Calculated properties

surface reaction COOH_ads → CO2_ads + H_ads on IrAl(110), Al/Ir termination
functional: harmonic transition-state theory on RPBE//rev-vdW-DF2
log10(k_f/s⁻¹) at 200 °C: 4.8
log10(k_f/s⁻¹) at 300 °C: 6.2
log10(k_f/s⁻¹) at 400 °C: 7.2
common logarithm of the rate constant of the back reaction in s⁻¹ per site, at 300 °C and unit coverages: 7.0

third transition state in the aqueous cleavage of the Si-O bond of Si(OH)2F-OSi(OH)3 (a cluster model of SiO2) by HF with HCl, 3 further explicit waters, etchant at 1 mol/L, its parts already together, associative path; at this point: Si-O breaks
functional: B3LYP-D4/C-PCM
distance between the central Si and the leaving O: 2.150 Å
imaginary-mode frequency ν_i (magnitude): 87 cm-1

niobium arsenide (NbAs) [I41md], isolated 0.52 nm thick (100) slab, thickness of 3 atomic planes
functional: DFT (r2SCAN)
remark: not checked against measurements; magnetic here, unlike the bulk, perhaps spuriously
formation energy per atom relative to the parent bulk crystal at 0 K: 1.016 eV per atom
surface excess energy based on nominal area at 0 K: 2.39 J m⁻²

zinc-blende AlP [F-43m], Ga on Al's site, neutral
functional: hybrid DFT (HSE06)
Ga self-force constant (same in all directions): 10.5 eV/Å²

Mo(CO)6 adsorbed on α-cristobalite SiO2(101) with 4.9 single silanols per nm², coverage 0.61 per nm², intact
functional: RPA+rSE@PBEsol//r2SCAN+rVV10
remark: not checked against measurements
ΔE_ads (negative means binding): -0.51 eV

magnesium aluminum silicide (MgAlSi) [Pnma], (110) single crystal, in-plane transport perpendicular to [1-10], fully diffuse surface scattering (p = 0)
functional: r2SCAN + a Boltzmann size-effect model
remark: not checked against measurements; its bulk resistivity comes from a calculation that missed its lab check
ρ_film (5 nm, 295 K): 25.6 uOhm cm
ρ_film (10 nm, 295 K): 18.5 uOhm cm
ρ_film (20 nm, 295 K): 14.4 uOhm cm

amorphous Si28B6P4O75 (BPSG, 3 B : 2 P : 14 Si), one triplet O2 molecule, at one cell's bottleneck, in a ring of 5 Si, 1 B, 1 P and 7 O atoms, centred 2.21 Å from the nearest atom of the undisturbed glass, closest contact O to B 2.46 Å
functional: r2SCAN+rVV10
remark: the glass is a bond-switching model; the search can miss sites where the gas takes an electron or reacts
hop distance over the barrier: 7.1 Å
largest net atomic displacement in the glass network on barrier crossing: 0.1 Å
E_m of that single hop from its higher-energy site (coarser settings): 0.62 eV
single-jump E_a from the more stable side (coarser settings): 0.65 eV

reaction NiCp2* → Ni(cyclo[CCHCHCHCH])(Cp)* + H* on Ni/Si-terminated NiSi(111) precovered with 2.6 H per nm², supercell area of 1.54 nm²
functional: r2SCAN+rVV10//rev-vdW-DF2
remark: the same calculation in rev-vdW-DF2 missed its lab check on clean surfaces' barriers
intrinsic activation energy of the surface step, from the adsorbed reactant: 0.89 eV
ΔE_TS relative to the clean surface (gas-phase reference for both): 0.37 eV

amorphous In-Zn-O with In:Zn = 2:1, O atom (bonded to 2 In and 1 Zn; 3.32 Å from the defect) at an O vacancy holding one H (charge -1; as H on metal; the missing O was bonded to 3 In; nearest metals In at 2.0 Å, In at 2.0 Å, In at 2.2 Å, In at 3.3 Å and In at 3.8 Å)
functional: DFT (r2SCAN)
remark: such values missed their lab check; a learned potential made the glass; the structure isn't a minimum in HSE06; it may ionize in a larger cell; metals trap two of the electrons, and in HSE06 such forms are almost never as stable as charge +1; includes a lasting rearrangement of the glass
¹⁷O quadrupole coupling constant (C_Q): 4.00 MHz
asymmetry η_Q of the quadrupole coupling tensor: 0.52

electron-impact dissociative attachment of SOF3 gas forming SOF2 and F⁻
functional: CCSD(T)//ωB97X-D3(BJ)
remark: not checked against measurements
E_th (thermochemical, 0 K): -2.50 eV

reaction Mo(N(CH3)2)* → Mo(CH3NCH2)* + H* on Mo(321)
functional: rev-vdW-DF2
breaking C-H bond distance at the TS: 1.54 Å
magnitude of the TS imaginary frequency with the slab atoms held fixed: 1004 cm-1
transition-state net Bader charge of the adsorbate: -0.40 e
ΔE_ZPE‡ for the forward reaction: -0.14 eV

gas-phase ion-pair formation e⁻ + InH2Et → InHEt⁺ + H⁻ + e⁻
functional: r2SCAN-D4//ωB97X-D3(BJ)
remark: not checked against measurements
E_th (thermochemical, 0 K): 8.42 eV

Pca2₁ Hf0.25Zr0.75O2 with 12.5% Y on cation sites, compensated by vacancies on 3.12% of O sites, at zero stress, single quasirandom Zr21Hf7Y4O62 supercell without domain walls, tensor axes: 1 long axis, 3 along P (P = 0 in fluorite)
functional: DFT-LDA
remark: not checked against measurements; a more distorted form of the stress-free polar phase is lower
piezoelectric tensor component d33: -2.6 pm/V
piezoelectric tensor component d31: 6.0 pm/V
piezoelectric tensor component d32: -3.8 pm/V
piezoelectric tensor component d15: 5.5 pm/V
piezoelectric tensor component d24: 17.3 pm/V
d33,f of a substrate-clamped film along the c axis: -2.02 pm/V

gaseous AlMe(hfac)⁻, singlet, anion of: (hexafluoroacetylacetonato)(methyl)aluminium
functional: PBE0-D3(BJ)//ωB97X-D3(BJ)
remark: a ground state's spin is unsure
singlet-to-triplet electronic energy change: 0.01 eV

zinc-blende GaAs [F-43m], C on As's site, charge -1, no free-carrier scattering, 1e20 defects/cm³
functional: PBEsol (partly with r2SCAN force constants) + T-matrix and Boltzmann transport
remark: the same calculation in r2SCAN missed its lab check on dopants that give free carriers; the defect's scattering is probably a little low
lattice contribution to the thermal conductivity at 200 K: 39.4 W/m-K
lattice contribution to the thermal conductivity at 400 K: 20.3 W/m-K
lattice contribution to the thermal conductivity at 600 K: 13.4 W/m-K

alpha-AlF3 (01-12), 5-fold coordinated site, reaction Al(Me2amd)3* → Al vacancy + Al(Me2amd)3(g) (Me2amd = N,N'-dimethylacetamidinate) at a top Al atom (originally bonded to 5 F), 1.92 nm² supercell
functional: r2SCAN+rVV10
remark: not checked against measurements; a state may be metastable
desorption energy of the etching product: 4.76 eV

Si(100)-(2×1) with one H on each dimer atom and adsorbed WCl5, molecularly adsorbed at 0.85 per nm²
functional: ωB97M-V//r2SCAN+rVV10
remark: not checked against measurements
ΔE_ads (negative means binding): -0.86 eV

amorphous In-Ga-Zn-O (In:Ga:Zn = 1:2:1), O atom (bonded to 2 Ga and 1 Zn; 3.57 Å from the defect) at interstitial H (charge -1; as a hydroxyl; nearest metals Ga at 2.3 Å, In at 2.5 Å, Ga at 2.6 Å, In at 2.8 Å and Ga at 2.9 Å)
functional: HSE06 on r2SCAN geometries
remark: such values missed their lab check; a learned potential made the glass; it may ionize in a larger cell; metals trap two of the electrons, and in HSE06 such forms are almost never as stable as charge +1; includes a lasting rearrangement of the glass
¹⁷O quadrupole coupling constant (C_Q): 5.48 MHz

hydroxylated monoclinic HfO2(-111), with 2.3 terminal OH and 2.3 bridging OH per nm², reaction O-H* + HfCp2Me2 → O-Hf(C5H5)2Me* + CH4 (first ligand exchange), 1.31 nm² cell
functional: transition-state theory on rev-vdW-DF2//r2SCAN+rVV10
remark: r2SCAN+rVV10 missed its lab check on barriers
log k (base 10, s⁻¹) referenced to the adsorbed state, T = 100 °C: 9.3
log k (base 10, s⁻¹) referenced to the adsorbed state, T = 200 °C: 10.1
log k (base 10, s⁻¹) referenced to the adsorbed state, T = 300 °C: 10.5
log k (base 10, s⁻¹) referenced to the adsorbed state, T = 400 °C: 10.9

a-InGaZnO4 (cooling rate 3 K/ps), In atom (bonded to 5 O and 1 H; to 5 O without the defect; 1.95 Å from the defect) at interstitial H (charge -1; as H on metal; nearest metals Zn at 1.7 Å, In at 2.0 Å, Ga at 2.4 Å, Zn at 3.0 Å and Ga at 3.1 Å)
functional: DFT (r2SCAN)
remark: not checked against measurements; a learned potential made the glass; usually not the lowest form at this charge; without the cell's charged background, about 0.2 eV higher per unit of positive charge; with the core hole its sign may differ
initial-state In 1s core-level shift (CLS) from the mean In binding energy in the defect-free film: 0.24 eV
initial-state In 1s core-level shift (CLS) from the same atom's binding energy in the pristine structure: -0.04 eV

the reaction Al(hfac)(CH3)2* → Al(CH3)2* + hfac* on Ru(0001), hfac: hexafluoroacetylacetonate
functional: RPBE//rev-vdW-DF2
remark: this method puts whole depositions too far uphill
reaction energy relative to isolated adsorbed species, without coadsorbate interactions: 0.53 eV

GeSi3 [P-4m2], Ca on Si's site, an ordered alloy, on the 2g site with 2 Si + 2 Ge neighbours at a mean 2.38 Å
functional: DD-RSH-CAM
remark: may be too deep; a charge may not be stable; this method missed its lab check
E(−/2−) - E_VBM: 0.76 eV
E_CBM - E(−/2−): 0.14 eV

4-atom copper nucleus on the clean monoclinic ZrO2(-111) surface, without surface reaction
functional: HSE06+D3(BJ)//r2SCAN+rVV10
remark: the same calculation in r2SCAN+rVV10 missed its lab check
energy of the heaped or upright form less the flat-lying form: 0.34 eV

zinc-blende GaP [F-43m], C on Ga's site, charge +1, no free-carrier scattering, 1e20 defects/cm³
functional: HSE06 (partly with r2SCAN force constants) + T-matrix and Boltzmann transport
remark: the same calculation in r2SCAN missed its lab check on dopants that give free carriers; the defect's scattering is probably a little low
average inverse relaxation time for phonon-defect scattering at 0.5 THz (force-constant change ΔK only): 0.0035 ns⁻¹
average inverse relaxation time for phonon-defect scattering at 1 THz (force-constant change ΔK only): 0.061 ns⁻¹
average inverse relaxation time for phonon-defect scattering at 1.5 THz (force-constant change ΔK only): 0.44 ns⁻¹
average inverse relaxation time for phonon-defect scattering at 2 THz (force-constant change ΔK only): 2.7 ns⁻¹
average inverse relaxation time for phonon-defect scattering at 3 THz (force-constant change ΔK only): 30 ns⁻¹